crystal	space group	method	result
Ta$_4$Nb$_5$Mo	No. 123	r²SCAN	mean Bader charge (Ta) -0.09 e; mean Bader charge (Nb) 0.19 e; mean Bader charge (Mo) -0.60 e
LiSbPo$_2$	No. 15	r²SCAN+rVV10	mean Bader charge (Li) 0.89 e; mean Bader charge (Sb) 0.34 e; mean Bader charge (Po) -0.62 e
LaCuAl$_2$	No. 63	r²SCAN	mean Bader charge (La) 1.40 e; mean Bader charge (Cu) -2.01 e; mean Bader charge (Al) 0.30 e
Ti$_4$CrGe$_3$	No. 140	r²SCAN	mean Bader charge (Ti) 1.12 e; mean Bader charge (Cr) 0.33 e; mean Bader charge (Ge) -1.60 e